First-principles data

Compound & Symmetry & System & Method & Average displacement of first-nearest-neighbor atoms away from the defect site [Å] & Maximum host-atom displacement [Å] \\
\hline
Co1 Mo1 Ti1 V1 & F$\bar{4}$3m, cubic & neutral cobalt on the molybdenum site, 32-atom cell & r2SCAN & -0.021 & 0.038 \\
MgPtCu4 & F-43m & neutral Pt vacancy, 24-atom cell & r2SCAN & 0.016 & 0.026 \\
ordered ZnS$_{0.625}$Te$_{0.375}$ & Cm, monoclinic & neutral sulfur vacancy (site 4 of 5), 32-atom cell & HSE06 & 0.061 & 0.677 \\
Co1 Mg1 & Fd$\bar{3}$m, cubic & neutral cobalt vacancy (site 1 of 2), 24-atom cell & r2SCAN & -0.065 & 0.066 \\